First-principles data

formula, system, functional, remark, isotropic HFCC of ⁷Li [MHz], lithium-7 axial hyperfine parameter (A∥ − a_iso)/2 [MHz], ⁷Li quadrupolar coupling constant CQ [MHz], Voronoi spin population of the atom [electrons]
MgO, "magnesium vacancy next to a lithium atom occupying a magnesium lattice site, charge 0, spin 1/2, about C2v symmetry, nucleus: Li with 6 O at 1.90 to 2.23 Å, part of the defect, 2.07 Å from the atom with the most spin", PBEsol on HSE06 geometries, -, -3.49, 2.42, 0.13, 0.009
monoclinic Ga2O3, "oxygen vacancy next to a lithium atom occupying a gallium lattice site, charge -1, spin 1/2, on the O site with 3 Ga at a mean 1.91 Å and the Ga site with 6 O at a mean 2.00 Å, about C1 symmetry, nucleus: Li with 5 O at 1.93 to 2.25 Å, part of the defect, 3.45 Å from the atom with the most spin", DFT-HSE06, this charge is never the stable one, 0.46, 1.11, -0.17, 0.034